Formula  Method  Energy relative to the I41md structure [meV/atom]
NiAs-type ZrTe  PET-OMat-S (machine-learned potential)  66.42